With LDA, we obtain for trigonal Zn3S2Te in P3m1 a compression modulus of 72 GPa. Calculations on monoclinic Sc6S5 in C2/m with PBEsol yield a compression modulus of 97 GPa. With MACE-MPA-0 (machine-learned potential), we obtain for hexagonal Ru9Ir in P-6m2 a compression modulus of 362 GPa. Calculations on cubic Sc6Sn2N in Fm-3m with PET-MAD-S 1.6 (machine-learned potential) yield a compression modulus of 74 GPa. With BLYP+D3(BJ), we obtain for Cs2NH5 in Cm (remark: doubtful: it relaxed to a cell whose proportions differ from the given one's by over 8%) a compression modulus of 11 GPa. With PBEsol, we obtain for chalcopyrite zinc germanium arsenide a compression modulus of 68 GPa. Calculations on rhombohedral Y2Ni2Se in R-3m with PET-OMat-S (machine-learned potential) yield a compression modulus of 80 GPa. With HSE06, we obtain for YPd5Sn in P4/mmm a compression modulus of 131 GPa. With r2SCAN, we obtain for hexagonal NbVNi6 in P-6m2 a compression modulus of 233 GPa. Calculations on monoclinic ordered CaPtSi0.5Ge0.5 in P21 with r2SCAN yield a compression modulus of 87 GPa. Calculations on tetragonal Y5Ir4Ni in P4/mmm with SevenNet-0 (machine-learned potential) yield a compression modulus of 113 GPa. Calculations on trigonal CsGaBiH in P3m1 with MACE-MPA-0 (machine-learned potential) yield a compression modulus of 24 GPa.